Computed values

cubic ZnS(110)/cubic Si(110) junction, coincidence cell 2 by r²SCAN+rVV10 (remark: this method missed its lab check) → valence offset (film less substrate) -1.56 eV, conduction offset (film less substrate) 0.40 eV; vs measured: the interface of Si with ZnS: valence band offset = 0.7 eV (in size, (111) face)
film of monoclinic Ni<sub>3</sub>Sn<sub>4</sub>(001) on cubic Laves phase PrPt<sub>2</sub>(100) by r²SCAN+rVV10 → work of separation 2.70 J/m², shortest distance across 2.61 Å, contact potential 0.24 eV
cubic CoSi<sub>2</sub>(110) on orthorhombic Sb<sub>2</sub>S<sub>3</sub>(101) by r²SCAN+rVV10 with HSE06 band edges (remark: this method failed a lab check: a barrier's change between two metals on one substrate) → electron barrier 1.10 eV, hole barrier 0.68 eV
film of crystalline RuTi on a-ZrO<sub>2</sub>, with 4.5 interfacial O atoms per nm² by r2SCAN (remark: a learned potential made the glass) → work function of the parted electrode 4.571 eV, unrelaxed work of separation 3.978 J/m²